DFT-PBEsol run on W2S3Se, sheet, +1% uniaxial strain along a shortest lattice vector finished: lattice constant a = 3.209 Å, lattice constant b = 5.486 Å, mean distance to the nearest neighbour = 2.416 Å, height between the outermost atoms = 3.282 Å, shortest distance from W to its first shell of neighbours = 2.389 Å, longest distance from W to its first shell of neighbours = 2.527 Å
DFT-PBEsol run on Sr2TiSnO6 [I4/m] finished: lattice constant a = 5.577 Å, lattice constant c = 8.024 Å, density = 5.825 g/cm³, mean distance to the nearest neighbour = 2.089 Å
DFT-PBE run on Li2TaNbO6 [R3], at 7.5 GPa finished: lattice constant a = 5.160 Å, lattice constant c = 13.81 Å, density = 6.002 g/cm³, mean distance to the nearest neighbour = 1.931 Å, shortest distance from Nb to its first shell of neighbours = 1.891 Å, longest distance from Nb to its first shell of neighbours = 2.117 Å
DFT-PBEsol run on Al1 Ga4 In1 P6 [No. 146], -1% biaxial strain in the (0001) plane finished: lattice constant a = 6.666 Å, lattice constant c = 19.31 Å, density = 4.067 g/cm³, mean distance to the nearest neighbour = 2.355 Å, shortest distance from Ga to its first shell of neighbours = 2.327 Å, longest distance from Ga to its first shell of neighbours = 2.386 Å
PBE+U run on As1 Mn1 O7 Y2 [No. 74] finished: lattice constant a = 6.969 Å, lattice constant b = 7.311 Å, lattice constant c = 10.12 Å
DFT-r2SCAN run on C2 Ta1 W1 [No. 25], +1% biaxial strain in the (001) plane finished: lattice constant a = 2.885 Å, lattice constant b = 3.009 Å, lattice constant c = 5.127 Å, density = 14.51 g/cm³, mean distance to the nearest neighbour = 2.227 Å, shortest distance from C to its first shell of neighbours = 2.202 Å
DFT-r2SCAN run on ordered ZnS0.625Se0.375 [No. 156], +1% biaxial strain in the (0001) plane finished: lattice constant a = 3.918 Å, lattice constant c = 25.28 Å, density = 4.547 g/cm³, mean distance to the nearest neighbour = 2.364 Å, shortest distance from Zn to its first shell of neighbours = 2.330 Å, longest distance from Zn to its first shell of neighbours = 2.458 Å
PBE+U run on Ag2 Cr5 Ge4 O14 [No. 1] finished: lattice constant a = 6.240 Å, lattice constant b = 8.206 Å, lattice constant c = 8.404 Å
DFT-PBE run on ordered AlP0.5As0.5 [No. 160], -3% biaxial strain in the (0001) plane finished: lattice constant a = 3.853 Å, lattice constant c = 39.54 Å, density = 3.132 g/cm³, mean distance to the nearest neighbour = 2.386 Å, shortest distance from P to its first shell of neighbours = 2.368 Å, longest distance from P to its first shell of neighbours = 2.383 Å
DFT-PBEsol run on B4 W1 [No. 71], +1.5% biaxial strain in the (001) plane finished: lattice constant a = 3.002 Å, lattice constant b = 5.026 Å, lattice constant c = 5.754 Å, density = 8.688 g/cm³, mean distance to the nearest neighbour = 1.870 Å, shortest distance from B to its first shell of neighbours = 1.786 Å; vs measured: unstrained B4 W1 (P63/mmc): density 10.158 g/cm³
DFT-PBE run on Mo1 Re1 S8 V2, two-dimensional (2D) nanosheet, +3% uniaxial strain in its plane, at right angles to a shortest lattice vector finished: lattice constant a = 6.284 Å, lattice constant b = 11.33 Å, mean distance to the nearest neighbour = 2.369 Å, height between the outermost atoms = 3.024 Å, shortest distance from S to its first shell of neighbours = 2.347 Å, longest distance from S to its first shell of neighbours = 2.420 Å
DFT-PBE run on Al2 Co6 Hg3 [No. 193] finished: lattice constant a = 6.648 Å, lattice constant c = 8.626 Å
DFT-PBEsol run on Hf2 K1 La1 O6 [No. 38], at 8 GPa finished: lattice constant a = 8.128 Å, lattice constant b = 5.663 Å, lattice constant c = 5.664 Å, density = 8.039 g/cm³, mean distance to the nearest neighbour = 2.163 Å
DFT-r2SCAN run on Ge3 S1 Se4 Sn2 [No. 8], +1% biaxial strain in the (001) plane finished: lattice constant a = 12.83 Å, lattice constant b = 5.870 Å, lattice constant c = 9.078 Å, density = 5.280 g/cm³, mean distance to the nearest neighbour = 2.591 Å, shortest distance from Ge to its first shell of neighbours = 2.425 Å
DFT (LDA) run on InSc2AlO6 [R3], +0.5% biaxial strain in the (0001) plane finished: lattice constant a = 5.187 Å, lattice constant c = 13.78 Å, density = 5.084 g/cm³, mean distance to the nearest neighbour = 1.961 Å, shortest distance from Sc to its first shell of neighbours = 2.019 Å, longest distance from Sc to its first shell of neighbours = 2.174 Å
DFT-PBE run on HfSi2O6 [C222], at 8 GPa finished: lattice constant a = 5.102 Å, lattice constant b = 9.496 Å, lattice constant c = 5.921 Å, density = 3.828 g/cm³, mean distance to the nearest neighbour = 1.638 Å, shortest distance from Si to its first shell of neighbours = 1.598 Å
DFT-PBE run on Cl2 Cu3 P2 Ta1 [No. 42], at 3 GPa finished: lattice constant a = 7.204 Å, lattice constant b = 8.347 Å, lattice constant c = 10.51 Å, density = 5.300 g/cm³, mean distance to the nearest neighbour = 2.260 Å, mean distance from the Ta site to its 2 nearest neighbours = 2.312 Å
PBE+U run on K2 Mn2 O19 Ti7 [No. 12] finished: lattice constant a = 12.52 Å, lattice constant b = 3.839 Å, lattice constant c = 15.70 Å, β of the conventional cell = 104.0 °
PBE+U run on Co2 Nb2 O7 [No. 15] finished: lattice constant a = 8.030 Å, lattice constant b = 8.378 Å, lattice constant c = 10.72 Å, β of the conventional cell = 110.1 °
DFT-PBEsol run on purple plague (AuAl2) [No. 225], at 8 GPa finished: lattice constant a = 5.882 Å, density = 8.190 g/cm³, mean distance to the nearest neighbour = 2.547 Å, shortest distance from Au to its first shell of neighbours = 2.547 Å, longest distance from Au to its first shell of neighbours = 2.547 Å, change in volume = -5.853 %; vs measured: AuAl2 (cF12, Fm-3m) at ambient pressure: a = 5.997 Å; AuAl2 (fcc, Fm-3m) at ambient pressure: density 7.71 g/cm³ (X-ray density from lattice constant)
DFT-PBE run on Ga9 Ni3 Pr1 [No. 155] finished: lattice constant a = 7.356 Å, lattice constant c = 27.84 Å
DFT-PBEsol run on Ge2 Pb1 Si1 [No. 115] finished: lattice constant a = 4.146 Å, lattice constant c = 6.015 Å, density = 6.110 g/cm³, mean distance to the nearest neighbour = 2.508 Å, shortest distance from Ge to its first shell of neighbours = 2.451 Å, longest distance from Ge to its first shell of neighbours = 2.682 Å
DFT-r2SCAN run on Hf1 O7 Sr3 Ti1 [No. 107] finished: lattice constant a = 4.018 Å, lattice constant c = 20.58 Å, density = 6.011 g/cm³, mean distance to the nearest neighbour = 2.133 Å
DFT-r2SCAN run on C5 Ta2 Ti2 V1 [No. 166], +0.75% biaxial strain in the (0001) plane finished: lattice constant a = 3.106 Å, lattice constant c = 37.39 Å, density = 9.069 g/cm³, mean distance to the nearest neighbour = 2.175 Å, shortest distance from C to its first shell of neighbours = 2.135 Å, longest distance from C to its first shell of neighbours = 2.216 Å